DFT results

We ran PBEsol on r²SCAN+rVV10 geometries on Ruddlesden-Popper Ba5Sn4O13 (stress-free, space group I4/mmm, the ideal Ruddlesden-Popper cell's axes a ≤ b) (remark: not checked against measurements) and found that its mean Born effective charge of Ba along a is 2.71 e, its mean Born effective charge of Ba along b is 2.71 e, its mean Born effective charge of Ba along c is 2.85 e, its mean Born effective charge of Sn along a is 4.44 e, its mean Born effective charge of Sn along b is 4.44 e and its mean Born effective charge of Sn along c is 4.15 e.
We ran optB88-vdW//rev-vdW-DF2 on Si2H6* → SiH3SiH2* + H* on the Si-terminated NiSi2(111) surface with 7.8 CO/nm² preadsorbed (periodic surface cell of 1.15 square nanometres) (remark: the same calculation in rev-vdW-DF2 missed its lab check on clean surfaces' barriers; the layer has a lower arrangement that the search missed; the surface itself rearranges; counts from the reactant's rearranged layer; the top may be too high, as its layer is in a higher form than the reactant's; the layer is metastable; only an estimate, as no saddle converged) and found that its energy of the transition state less that on the clean surface, both relative to the gas is -0.21 eV.
We ran HSE06 on r²SCAN geometries on an O atom (bonded to 1 Ga and 2 Zn; 2.88 Å from the defect) at interstitial H (charge -1; as a hydroxyl; nearest metals Ga at 2.4 Å, Ga at 2.6 Å, Zn at 2.6 Å, Zn at 2.8 Å and Zn at 3.0 Å) in amorphous Ga-Zn oxide (Ga:Zn = 1:2) (remark: such values missed their lab check; a learned potential made the glass; metals trap two of the electrons, and in HSE06 such forms are almost never as stable as charge +1) and found that its quadrupole coupling C_Q of ¹⁷O is 5.21 MHz.
We ran r²SCAN on r²SCAN+rVV10 geometries on the reaction Si-O + H2S → Si-SH + H-O of one molecule with one Si-O bond in porous organosilicate glass (SiCOH) with a CH3:Si ratio of 2:3 (Si27C18O45H54 model) (one scissile bond of 1.61 Å selected for a low-lying transition state, with 4 O around the target Si and 2 Si around the leaving O, whose other bond is at 146° to it) (remark: barely checked against measurements; the glass is a bond-switching model; probably about 0.2 eV too low, to judge by coupled cluster on molecules) and found that its transition-state energy (relative to the free gas and the empty glass) is 1.68 eV and its activation barrier (from the molecule's lowest state beside the bond) is 1.86 eV.
When Ag at the Al position (Ag_Al) in AlN (charge -1, spin 1/2, about C3v symmetry, nucleus: N with 4 Al at 1.91 Å, 5.19 Å from the atom with the most spin) is calculated with r²SCAN on HSE06 geometries, the quadrupole coupling eQVzz/h of ¹⁴N is 0.21 MHz and the net spin on the atom (in its Voronoi cell) is 0.030 electrons.
We ran harmonic transition-state theory on rev-vdW-DF2 on the reaction Si3H8* + Br* → SiH3SiH2SiH2* + HBr* on Mo/Si-terminated tetragonal MoSi2(110) (remark: this method missed its lab check on barriers; a bond is so stretched that an adsorbate may be little more than its pieces) and found that its log10 of the backward rate constant in s⁻¹ (300 °C, per site at unit coverages) is 12.2.
When F in an interstitial position (F_i) in cubic ordered Ga0.25Al0.75P (space group P-43m) (ordered alloy) is calculated with DFT-HSE06, the distance from the F atom to its nearest neighbour, P (charge +1) is 1.75 Å.
When Ga at the Al position adjacent to F at the O position (Ga_Al–F_O) in sapphire (Al2O3) (charge 0, spin 1/2, about C1 symmetry, nucleus: O with 3 Al at 1.85 to 1.98 Å and 1 Ga at 2.02 Å, 2.02 Å from the atom with the most spin) is calculated with DFT-HSE06 (remark: this charge is never the stable one), the isotropic ¹⁷O hyperfine coupling a is -14.6 MHz, the axial ¹⁷O hyperfine coupling b (A∥ = a + 2b) is -2.48 MHz, the quadrupole coupling eQVzz/h of ¹⁷O is 2.29 MHz, the field-gradient asymmetry η is 0.62, the net spin on the atom (in its Voronoi cell) is 0.013 electrons and the net s spin on the atom (in its PAW sphere) is 0.002 electrons.